DFT results

At the PET-OMat-S (machine-learned potential) level, Mg3O4Zn (Pm-3m, No. 221) (+2% biaxial strain in the (001) plane) shows a strain energy of 6.081 meV/atom and a half-trace of the in-plane stress tensor (compression negative) of 4.716 GPa.
At the PET-OMAD-S (machine-learned potential) level, GeMoSi5W2 (Cm, No. 8) (+2% biaxial strain in the (001) plane) shows a strain energy of 16.54 meV/atom and a half-trace of the in-plane stress tensor (compression negative) of 9.289 GPa.
At the r²SCAN+D3(BJ) level, HfS4Sn (P3m1, No. 156) (+1.5% shear strain between [1-100] and [11-20]) shows a strain energy of 0.921 meV/atom and a shear stress τ of 0.844 GPa.
According to SevenNet-0 (machine-learned potential), CrNi3Se4Tl2 (P-4m2, No. 115) (-0.5% uniaxial strain along [001]) (remark: doubtful: it relaxed to a cell whose proportions differ from the given one's by over 8%) has a strain energy of 0.032 meV/atom and a stress along the uniaxial loading direction (positive for tension) of -0.100 GPa.
According to DFT-PBEsol, GeHgO3 (R32, No. 155) (-3% biaxial strain in the (0001) plane, other dimensions held) has a strain energy of 33.59 meV/atom and a half-trace of the in-plane stress tensor (compression negative) of -16.12 GPa.
According to Stillinger-Weber (force field), Cd4SSeTe2 (Pm, No. 6) (-2.4% biaxial strain in the (001) plane) has a strain energy of 10.13 meV/atom and a half-trace of the in-plane stress tensor (compression negative) of -2.293 GPa.
According to DFT (r2SCAN), BaF6Te (Fdd2, No. 43) (+2% uniaxial strain along [010], other dimensions held) has a strain energy of 0.738 meV/atom and a stress along the uniaxial loading direction (positive for tension) of 1.417 GPa.
According to DFT-PBEsol, Cs2I6PbSn (P4/m, No. 83) (-2.4% biaxial strain in the (001) plane) has a strain energy of 6.166 meV/atom and a half-trace of the in-plane stress tensor (compression negative) of -0.925 GPa.